Calculated properties

1. Ru4GeSi3(110) slab (P4/mmm), slab thickness = 4.1 Å: r2SCAN DOS within ~0.2 eV of E_F 0.657 states/eV per atom
2. TaMoSe2Te2 (P3m1), point defect Br(Te) (site 1 of 4), substitution level 1/12: HSE06 (remark: doubtful: it includes the strain energy of another functional's geometry) energy of substitution 0.69 eV
3. Ti3AgCu4 (Pmm2), point defect Au(Ag), substitution level 1/4: r2SCAN energy of substitution -0.84 eV
4. Pt3Al (I4/mcm), Ni substituting for Al, 1 in 8: PBEsol a-axis length 5.474 Å, lattice constant c 7.731 Å, average distance from the impurity site to the 12 nearest atoms 2.729 Å, relative change in mean atomic volume -0.548 %
5. Cr4Ni(010) slab (Fmmm), slab thickness = 3.9 Å: PBEsol surface energy γ 3.10 J m⁻²
6. Mg6GaO8 (Fm-3m), neutral Mg interstitial, 30-atom cell, from the pure elements: TPSS (remark: doubtful: it includes the strain energy of another functional's geometry) energy of formation -8.14 eV
7. SrBi2O6 (P-31m), point defect Y(Sr), substitution level 1/6: HSE06 (remark: doubtful: it includes the strain energy of another functional's geometry) energy of substitution -1.48 eV
8. TiSn3S4Te4 (C2/m), point defect V(Te)^0 (next to 2 Sn, 1 Te and 1 Ti), 36-atom simulation cell, with respect to the elemental phases: r2SCAN energy of formation 0.47 eV
9. CrPd2Au6(001) slab (C2/m), slab thickness = 18.2 Å: PBEsol (remark: not the ground state) surface energy γ 1.40 J m⁻²
10. CrIr(110) slab (P4/mmm), slab thickness = 9.3 Å: PBEsol (remark: doubtful) theoretical band gap E_g 0.00 eV
11. NbWIr6 (P-6m2), Mn substituting for W, 1 in 6: r2SCAN+rVV10 DOS within ~0.4 eV of E_F 0.442 states/eV per atom, spin polarization P close to the Fermi level 10.96 %, net μ_spin per cell 4.242 μ_B, largest local spin magnetic moment μ_spin 3.945 μ_B
12. Ta8Cr(110) slab (I4/mmm), slab thickness = 20.6 Å: r2SCAN surface energy γ 2.53 J m⁻²
13. Ga4Si2SeS (I-4): PBEsol ΔE_f -0.23 eV per atom
14. MgHfZn (P4/nmm), (100) surface, 8.0 Å film: r2SCAN+SOC work function 3.50 eV
15. PdZnF6 (R-3), point defect Ga(Zn), substitution level 1/4: PBEsol+U theoretical maximum bandgap in the neighbourhood of the Fermi energy 0.827 eV, theoretical E_LUMO − E_HOMO 0.000 eV
16. Ga2TeS (P63mc), free-standing 2D crystal, 2L: HSE06+D3(BJ) (remark: doubtful) EA 3.57 eV